Task: estimate the r²SCAN result for a tungsten-on-niobium substitution (WNb) in ordered Ta$_{0.5}$Nb$_{0.5}$Mo$_3$ (space group P4/mmm) (substituted fraction x = 1/4).
Answer: lattice parameter along the a axis 4.495 angstrom, unit-cell edge length c 6.357 angstrom, ⟨d⟩ from the doped site to its 8 NNs 2.734 angstrom and relative change in mean atomic volume -0.400 %

Task: estimate the r²SCAN result for CaRu$_2$As$_2$ (space group I4/mmm).
Answer: lattice parameter along the a axis 4.184 angstrom and unit-cell edge length c 10.37 angstrom

Q: What does r²SCAN give for a copper-on-magnesium substitution (CuMg) (site 2 of 2) in ordered Mg$_{0.625}$Zn$_{0.375}$O (space group I4/mmm) (substituted fraction x = 1/10)?
A: The lattice parameter along the a axis is 5.997 angstrom, the unit-cell edge length c is 8.442 angstrom, the ⟨d⟩ from the doped site to its 6 NNs is 2.119 angstrom and the relative change in mean atomic volume is 0.260 %.

Task: estimate the r²SCAN result for an arsenic-on-sulfur substitution (AsS) (next to 1 Mg and 3 Y) in Mg$_2$Y$_3$CrS$_8$ (space group R$\bar{3}$m) (substituted fraction x = 1/16).
Answer: lattice parameter along the a axis 7.749 angstrom, unit-cell edge length c 18.93 angstrom, ⟨d⟩ from the doped site to its 4 NNs 2.734 angstrom and relative change in mean atomic volume 0.960 %

Q: What does r²SCAN+rVV10 give for a tantalum-on-niobium substitution (TaNb) in NbMoSe$_2$Te$_2$ (space group P$\bar{6}$m2) (substituted fraction x = 1/4)?
A: The lattice parameter along the a axis is 3.503 angstrom, the unit-cell edge length c is 13.50 angstrom and the relative change in mean atomic volume is 0.200 %.

Task: estimate the PBEsol result for Cr4AgZnS8 (space group I-4m2).
Answer: lattice parameter along the a axis 7.020 angstrom and unit-cell edge length c 9.928 angstrom

Q: What does r²SCAN give for Mn substituting for Sn in ilmenite CdSnO3 (space group R-3) (1 in 8)?
A: The lattice parameter along the a axis is 5.432 angstrom, the unit-cell edge length c is 15.01 angstrom, the ⟨d⟩ from the doped site to its 6 NNs is 1.931 angstrom and the relative change in mean atomic volume is -1.661 %.

Task: estimate the r²SCAN result for an indium-on-silicon substitution (InSi) in γ-pentaniobium trisilicide (substituted fraction x = 1/12).
Answer: lattice parameter along the a axis 7.586 angstrom, unit-cell edge length c 5.274 angstrom, ⟨d⟩ from the doped site to its 11 NNs 2.893 angstrom and relative change in mean atomic volume 1.760 %